{"formula": "Mn3Fe3Co2", "sg": "P2_1/m, no. 11", "case": "2 + 2 superlattice", "xc": "DFT (PBEsol)", "mean bond length at the Mn site for 12-fold coordination [Å]": 2.418, "mean bond length at the Fe site for 12-fold coordination [Å]": 2.413}